First-principles data

- MoO2F2 adsorbed on Mo(321): rev-vdW-DF2 (remark: this method missed its lab check; some starts fell apart, so it may be short-lived) binding energy to the surface (negative if bound) -5.18 eV, formation energy referenced to solid Mo and gas-phase HF, H2O and H2 -5.61 eV
- Mg(EtCp)2 adsorbed on hydroxylated α-Al2O3(0001), with 15.3 bridging OH per nm², coverage 0.73 × 10¹⁴ cm⁻², molecular state: HSE06-D3//r2SCAN+rVV10 (remark: not checked against measurements; partly dissociated, with a bond stretched by over 18%) ΔE_ads (negative means binding) -1.55 eV
- trifluoroacetylacetone (enol) adsorbed on fluorinated monoclinic HfO2(-111), with 18.3 F per nm², coverage 0.76 × 10¹⁴ cm⁻², molecular state: HSE06-D3//r2SCAN+rVV10 (remark: not checked against measurements; the surface is metastable, as it has a lower form; a bond of the surface opens) ΔE_ads (negative means binding) -1.34 eV
- AlMe3 adsorbed on Si(100)-(2×1), with one NH2 and one H on each dimer, and every NH2 on the same side of the row, coverage 0.85 × 10¹⁴ cm⁻², molecular state: RPA+rSE@PBEsol//r2SCAN+rVV10 (remark: not checked against measurements; counts from the monomer, though the vapour can be largely dimers) ΔE_ads (negative means binding) -1.36 eV
- SiMe3(OMe) adsorbed on hydroxylated monoclinic ZrO2(-111), with 4.5 bridging OH per nm², coverage 0.75 × 10¹⁴ cm⁻², molecular state: ωB97M-V//r2SCAN+rVV10 (remark: not checked against measurements; a bond of the surface opens) ΔE_ads (negative means binding) -1.12 eV
- W(NtBu)2(NMe2)2 adsorbed on dried amorphous SiO2, with strained, exposed Si and 1.4 free OH per nm², coverage 0.34 per nm², intact: r2SCAN+rVV10 (remark: this method missed its lab check; one small patch, and a learned potential made the glass; the surface is metastable, as it has a lower form) ΔE_ads (negative means binding) -3.22 eV
- EtOH adsorbed on bare Cu2O(111), coverage 0.81 × 10¹⁴ cm⁻², molecular state: ωB97M-V//r2SCAN+rVV10 ΔE_ads (negative means binding) -1.52 eV
- TiF4/H(1 ML, fcc)/Ru(0001), coverage 0.99 × 10¹⁴ cm⁻², molecular state: vdW-DF2 (remark: not checked against measurements) ΔE_ads (negative means binding) -0.25 eV
- SiH(NMe2)3 adsorbed on Ir(111), with a quarter layer of O in fcc hollows (2×2), coverage 0.98 × 10¹⁴ cm⁻², molecular state: vdW-DF2 (remark: not checked against measurements; at best metastable, as a reacted form is lower in r2SCAN+rVV10) ΔE_ads (negative means binding) -1.32 eV
- SO2 adsorbed on the hydroxylated anatase TiO2 (001) surface (4.7 terminal OH nm⁻²), coverage 0.78 × 10¹⁴ cm⁻², molecular state: RPBE-D3//r2SCAN+rVV10 (remark: not checked against measurements; the real surface's reconstruction is left out) ΔE_ads (negative means binding) -0.40 eV